{"formula": "LaY3Ag2", "sg": "P4/mmm, No. 123", "xc": "PBEsol", "density of states within about 0.4 eV of the Fermi level [states/eV per atom]": 1.103, "shear modulus (Hill average) [GPa]": 26.72, "Young's modulus (Hill average) [GPa]": 68.08, "elastic constant C11 [GPa]": 82.16, "elastic constant C12 [GPa]": 37.33, "elastic constant C13 [GPa]": 37.27}
{"formula": "Ag3Pd2Sn", "sg": "C2, No. 5", "xc": "HSE06", "density of states within about 0.4 eV of the Fermi level [states/eV per atom]": 0.278, "energy of mixing from Pd5Sn and Ag5Sn in the R32 structure [meV/atom]": -34.10}
{"formula": "MoSi3C4", "sg": "Pmm2, No. 25", "case": "V_Si^0 (site 2 of 2), 32-atom cell", "xc": "GFN1-xTB (tight binding)", "density of states within about 0.4 eV of the Fermi level [states/eV per atom]": 0.482}
{"formula": "Ag2SnBiTe4", "sg": "P2/m", "case": "Sb substituting for Bi, 1 in 4", "xc": "HISS", "density of states within about 0.4 eV of the Fermi level [states/eV per atom]": 0.208}
{"formula": "ZrMoS4", "sg": "P-3m1", "case": "neutral S interstitial, 48-atom cell", "xc": "LDA", "remark": "doubtful: the cells may differ in a second way, such as a distortion that only some of them made, so their differences needn't come from the stated change", "density of states within about 0.4 eV of the Fermi level [states/eV per atom]": 0.290}
{"formula": "Co2Zn2SnSi", "sg": "Amm2, No. 38", "xc": "vdW-DF-cx", "density of states within about 0.4 eV of the Fermi level [states/eV per atom]": 0.602}
{"formula": "Mo2CrIr5", "sg": "Amm2, No. 38", "case": "V_Cr^0, 32-atom cell", "xc": "HSE06", "density of states within about 0.4 eV of the Fermi level [states/eV per atom]": 0.505}
{"formula": "HfZrNb2S8", "sg": "C2/m", "case": "Br substituting for S (site 1 of 4), 1 in 16", "xc": "r²SCAN+rVV10", "density of states within about 0.4 eV of the Fermi level [states/eV per atom]": 0.259}
{"formula": "Ti4NiGaN2", "sg": "P-6m2, No. 187", "xc": "TASK", "density of states within about 0.4 eV of the Fermi level [states/eV per atom]": 0.563}
{"formula": "ZrPd9Au2", "sg": "P4/mmm, No. 123", "case": "Ag_Au, 1 in 4", "xc": "r2SCAN", "density of states within about 0.4 eV of the Fermi level [states/eV per atom]": 0.786}
{"formula": "Sc5Pd4Si6", "sg": "C2/m, No. 12", "xc": "HISS", "density of states within about 0.4 eV of the Fermi level [states/eV per atom]": 0.200}
{"formula": "Pt3In", "sg": "C2/m", "case": "neutral Pt vacancy (site 3 of 3), 32-atom cell", "xc": "HSE06", "density of states within about 0.4 eV of the Fermi level [states/eV per atom]": 0.425}